Simulation summary

| crystal | space group | system | functional | remark | result |
|---|---|---|---|---|---|
| Y3PtZn3Si2 | - | (10-10)-oriented film, thickness ≈ 12 Å, indices referred to the ordered cell, La substituted for the outermost Y | DFT-HSE06 | - | density of electronic states g(E) within roughly 0.2 eV on either side of the Fermi level 0.395 states/eV per atom |
| (100)-oriented tetragonal ZrTiAs surface | I4/mmm, No. 139 | slab thickness = 7.5 Å | DFT (LDA) | - | density of electronic states g(E) within roughly 0.2 eV on either side of the Fermi level 1.097 states/eV per atom |
| (100)-oriented tetragonal Zr2Zn3 surface | P4/mbm, No. 127 | slab thickness = 6.5 Å | DFT-PBEsol | - | density of electronic states g(E) within roughly 0.2 eV on either side of the Fermi level 0.744 states/eV per atom |
| (010)-oriented orthorhombic Zr3Ir2NiZnAl2 surface | Amm2, No. 38 | slab thickness = 12.2 Å | DFT-HSE06 | - | density of electronic states g(E) within roughly 0.2 eV on either side of the Fermi level 0.525 states/eV per atom |
| (100)-oriented monoclinic Rh2CoSe6 surface | C2/m, No. 12 | slab thickness = 9.1 Å | HISS | - | density of electronic states g(E) within roughly 0.2 eV on either side of the Fermi level 0.564 states/eV per atom |
| (110)-oriented tetragonal NbRu3Ge2 surface | P4/mmm, No. 123 | slab thickness = 4.2 Å | r²SCAN+D3(BJ)+SOC | - | density of electronic states g(E) within roughly 0.2 eV on either side of the Fermi level 0.938 states/eV per atom |
| (100)-oriented tetragonal BaAu2ZnIn surface | I-4m2, No. 119 | slab thickness = 6.7 Å | DFT-PBEsol | - | density of electronic states g(E) within roughly 0.2 eV on either side of the Fermi level 0.436 states/eV per atom |
| (110)-oriented tetragonal V4MoMn5 surface | P4/mmm, No. 123 | slab thickness = 4.0 Å | HISS | doubtful | density of electronic states g(E) within roughly 0.2 eV on either side of the Fermi level 0.542 states/eV per atom |
| (10-10)-oriented hexagonal Y2FeCo3 surface | P6_3/mmc, No. 194 | slab thickness = 13.2 Å | DFT-HSE06 | doubtful: the cells may be in different spin or electronic states, so their differences needn't come from the stated change | density of electronic states g(E) within roughly 0.2 eV on either side of the Fermi level 0.339 states/eV per atom; electron spin polarization in an energy window around EF 24.99 %; largest local spin magnetic moment μ_spin 2.976 Bohr magnetons |
| Ir6NiGa5 | Immm | (001) surface, 12.7 Å film | DFT-r2SCAN | - | density of electronic states g(E) within roughly 0.2 eV on either side of the Fermi level 0.397 states/eV per atom; electron spin polarization in an energy window around EF -16.42 %; largest local spin magnetic moment μ_spin 1.093 Bohr magnetons |
| tetragonal TiSiSb | P4/nmm, No. 129 | - | DFT-PBEsol | - | density of electronic states g(E) within roughly 0.2 eV on either side of the Fermi level 0.448 states/eV per atom; shear modulus (VRH average) 99.23 GPa; polycrystalline Young's modulus (Hill) 233.8 GPa; c11 224.2 GPa; c12 81.16 GPa; c13 62.27 GPa |
| rhombohedral NiSeS | R-3m, No. 166 | - | DFT (LDA) | - | density of electronic states g(E) within roughly 0.2 eV on either side of the Fermi level 0.469 states/eV per atom |